Computed values

| Formula | Case | Method | Remark | Shear DW energy (FK model) [eV/nm] | Formation energy of a tensile domain wall within the FK model [eV/nm] | Width of a tensile stacking boundary according to the Frenkel-Kontorova model [nm] |
|---|---|---|---|---|---|---|
| parallel-oriented MoS₂ bilayer during a lateral shift of its top layer from AbA BcB to AbA CaC stacking | compressive normal stress of 1 GPa across the layers, letters run bottom to top, capital letters denote anions | rev-vdW-DF2 | not checked against measurements; sensitive to the choice of valence shells | 1.126 | 1.819 | 5.27 |